Computed values

PET-OMAD-S (machine-learned potential) run on TlPd7 (space group I4/mmm, No. 139) finished: shear modulus (VRH average) = 41.77 GPa, isotropic Young's modulus in the Voigt–Reuss–Hill (VRH) scheme = 115.8 GPa, C11 = 200.9 GPa, C12 = 149.2 GPa, C13 = 158.7 GPa, C33 = 199.0 GPa
PET-OMAD-S (machine-learned potential) run on ordered Cs0.5Na0.5AgSe (space group P-3m1, No. 164) finished: shear modulus (VRH average) = 16.78 GPa, isotropic Young's modulus in the Voigt–Reuss–Hill (VRH) scheme = 42.90 GPa, C11 = 82.12 GPa, C12 = 32.95 GPa, C13 = 19.57 GPa, C33 = 28.95 GPa
EAM (force field) run on Mo2Ti (space group Fd-3m, No. 227) finished: shear modulus (VRH average) = 69.69 GPa, isotropic Young's modulus in the Voigt–Reuss–Hill (VRH) scheme = 182.8 GPa, C11 = 251.5 GPa, C12 = 116.3 GPa, C44 = 71.14 GPa, Poisson's ratio (Hill) = 0.311
PET-MAD-S 1.6 (machine-learned potential) run on GeSi5C5Sn (space group P3m1, No. 156) finished: shear modulus (VRH average) = 105.4 GPa, isotropic Young's modulus in the Voigt–Reuss–Hill (VRH) scheme = 261.8 GPa, C11 = 312.5 GPa, C12 = 77.91 GPa, C13 = 97.03 GPa, C33 = 361.5 GPa